First-principles data

TaGe (F-43m) by PET-OMat-S (machine-learned potential) (remark: doubtful: the cell is unstable against strain in DFT) => elastic constant C11 89.62 GPa, elastic constant C12 88.96 GPa, elastic constant C44 -15.79 GPa
tetragonal potassium lanthanum tin oxide KLaSn2O6 (P4/mmm), under biaxial strain of +1% in the (110) plane by PET-OMat-S+D3(BJ) (machine-learned potential) => volume 13.8 Å³/atom